DFT results

- rock salt SrTe, +3% biaxial strain in the (001) plane, other dimensions held: DFT-PBEsol static dielectric constant 12.9
- NaBiF4 (R-3m, no. 166): DFT-PBE static dielectric constant 20.3
- wurtzite AlN (P63mc), +1.5% biaxial strain in the (0001) plane, other dimensions held: DFT-PBEsol static dielectric constant 9.0; vs lab value: unstrained AlN (hexagonal, P63mc): static permittivity = 8.9 (at 1 MHz)
- trigonal Mg3As2: DFT-PBEsol (remark: doubtful) static dielectric constant 23.5
- wurtzite ZnTe (P63mc): DFT-PBEsol (remark: doubtful) static dielectric constant 11.0; vs lab value: ZnTe (zincblende, F-43m): static permittivity = 10.4
- ScInAl2N4 (P3m1), -3% biaxial strain in the (10-10) plane: DFT-r2SCAN static dielectric constant 10.4
- ScAlP2 (P3m1, no. 156): DFT-PBE static dielectric constant 12.6
- CsMgF3 (Pm-3m): DFT-PBE static dielectric constant 8.3